Calculated properties

According to r²SCAN+rVV10, the reaction Mg-O + HF → Mg-F + H-O of one molecule with one Mg-O bond in MgSiO3 in non-crystalline form (lowest found in a search over such bonds) (remark: this method missed its lab check on reaction energies; a learned potential made the glass; the search is unsure in glasses with a metal) has a reaction energy (from the free gas and the empty glass, negative if favourable) of -1.77 eV.
According to RPBE//rev-vdW-DF2, the reaction Co(EtCp)* + H* → Co* + EtCpH* on Co(0001) (EtCpH: 1-ethylcyclopentadiene) (remark: this method puts whole depositions too far uphill) has a reaction energy (each species adsorbed separately) of 1.36 eV.
According to r²SCAN+rVV10//rev-vdW-DF2, the reaction OH* → H* + O* on Al-terminated θ-CuAl2(001) (remark: not checked against measurements) has a reaction energy (each species adsorbed separately) of -0.54 eV.
According to r²SCAN+rVV10, the reaction Ru(tmm)(CO)3 → Ru(tmm)(CO)2* + CO (Ru(tmm)(CO)3 = tricarbonyl(trimethylenemethane)ruthenium) at a full inhibitor layer of acetic acid (bound by AcOH + OH* → C2H3O2* + H2O; 4.1 per nm²), less one molecule per cell, on amorphous MoO3 surface bearing 4.1 OH groups per square nanometer, a model of the native oxide on Mo metal (1.46 nm² cell) (remark: not checked against measurements; a structure isn't fully relaxed; one patch of a glass that a learned potential made; the reference layer relaxed to a lower form; the separated products may be too high) has a reaction energy (from the separated reactants to the separated products) of 0.75 eV.
At the r²SCAN+rVV10//rev-vdW-DF2 level, the elementary step Ir(C2H4)2* + * → Ir(C2H4)* + C2H4* on Ir(211) (remark: this method puts whole depositions too far uphill) shows a reaction energy (each species adsorbed separately) of -0.77 eV.
According to ωB97M-V//r²SCAN+rVV10, the reaction N-H* + ZrCl4 → N-ZrCl3* + HCl on a-Si3N4 surface bearing 4.3 NH2 groups and 4.3 NH groups per nm² (1.16 nm² cell) (remark: not checked against measurements; its edge-sharing tetrahedra may be unusually reactive; one patch of a glass that a learned potential made; the slab has a lower form) has a reaction energy (from the separated reactants to the adsorbed products) of -0.99 eV, a reaction energy (from the separated reactants to the separated products) of -0.63 eV and a desorption energy of the gaseous product of 0.36 eV.
According to RPBE//rev-vdW-DF2, the reaction ScCp2Cl* + AlI3* → ScCp2* + AlClI3* on Al/Sc-terminated Al3Sc(111) (remark: this method puts whole depositions too far uphill) has a reaction energy (each species adsorbed separately) of 1.02 eV.
According to optB88-vdW//r²SCAN+rVV10, the reaction O-H* + SiMe(NMe2)3 → O-SiMe(NMe2)2* + HNMe2 (SiMe(NMe2)3 = tris(dimethylamino)(methyl)silane) on SiOCH model surface of methylated a-SiO2 (2.8 Si-CH3/nm², 1.4 OH/nm²) (1.45 nm² cell) (remark: not checked against measurements; one patch of a glass that a learned potential made; the slab may have a lower form) has a reaction energy (from the separated reactants to the adsorbed products) of -1.76 eV, a reaction energy (from the separated reactants to the separated products) of -1.28 eV and a desorption energy of the gaseous product of 0.48 eV.
At the rev-vdW-DF2//r²SCAN+rVV10 level, the reaction Mo(PhEt)2 → C16H19Mo* + H* (by C-H scission, on the surface's metal atoms; Mo(PhEt)2 = bis(ethylbenzene)molybdenum) at a full inhibitor layer of trimethoxy(propyl)silane (bound by Si(nPr)(OMe)3 → SiC5H13O2* + CH3O*; 1.7 per nm²) on clean (100) surface of TiN (1.78 nm² cell) (remark: not checked against measurements) shows a reaction energy (from the separated reactants to the adsorbed products) of 0.91 eV.
At the r²SCAN+rVV10//rev-vdW-DF2 level, the reaction cyclo[CH(O)CH2CH2CHCHCH2CH2CH]* → cyclo[CCH2CH2CH(O)CHCH2CH2CH]* + H* on Ru(0001) (remark: not checked against measurements) shows a reaction energy (each species adsorbed separately) of -0.50 eV.
According to r²SCAN+rVV10, the reaction Si2H6 → SiH3* + SiH3* (dissociative adsorption) on bare Rh(111) (0.99 nm² cell) (remark: not checked against measurements; other bonds change too; r2SCAN+rVV10's magnetism here may be an artefact) has a reaction energy (from the separated reactants to the product) of -6.53 eV.
According to r²SCAN on r²SCAN+rVV10 geometries, the reaction Si-OH + HF → Si-F + H2O of one molecule with one Si-OH bond in amorphous SiO2 network averaging 1/6 OH group per Si atom (model stoichiometry Si36O75H6) (at one 1.61 Å bond picked as typical, with the attacked Si bonded to 4 O, and the leaving O to 1 H and 1 Si at an angle of 124° to the bond) (remark: the same calculation in r2SCAN+rVV10 missed its lab check on reaction energies; the glass is a bond-switching model) has a reaction energy (from the free gas and the empty glass, with the by-product removed to the gas, negative if favourable) of -0.33 eV.